When decohesion at a (111) layer of gallium atoms substituting for iridium in iridium (Ir) in Fm-3m (3.91 Ga per nm² or 1 per 4 primitive cells of the plane, neutral cell, cut between atomic planes 2.22 Å apart) is calculated with r²SCAN (remark: this method missed its lab check), the segregation energy per Ga atom from the bulk to the relaxed fracture surface (negative for an embrittler) is -0.55 eV and the relaxed (W_sep − W_sep,pure)/W_sep,pure is -6.8 %.